Simulation summary

PBEsol run on ZrTiSi2 (space group P2_1/m) finished: electronic DOS in a window of about ±0.2 eV centered on the Fermi energy = 0.297 states/eV per atom